First-principles data

4H-SiC (space group P6_3mc, No. 186), Be(Si)–Mg(Si) complex, 4H, charge state -1, S = 1/2, hh configuration on the Si sublattice, approx. C1 symmetry | hybrid DFT (HSE06) (remark: may be spin-contaminated) | net spin on all the Be atoms -0.02 electrons | net spin on all the C atoms 0.93 electrons | net spin on all the Mg atoms 0.08 electrons | net spin on all the Si atoms 0.02 electrons
β-Ga2O3 (space group C2/m), Be on Ga's site next to Li on Ga's site, charge -2, spin 1/2, on the Ga site with 4 O at a mean 1.84 Å and the Ga site with 6 O at a mean 2.00 Å, about C1 symmetry | r²SCAN on HSE06 geometries | net spin on all the Be atoms -0.01 electrons | net spin on all the Ga atoms -0.01 electrons | net spin on all the Li atoms 0.00 electrons | net spin on all the O atoms 1.03 electrons
wurtzite GaN (space group P63mc), Be on Ga's site next to Ca on Ga's site, charge -1, spin 1/2, about C1 symmetry | PBEsol on HSE06 geometries | net spin on all the Be atoms 0.00 electrons | net spin on all the Ca atoms 0.04 electrons | net spin on all the Ga atoms 0.01 electrons | net spin on all the N atoms 0.95 electrons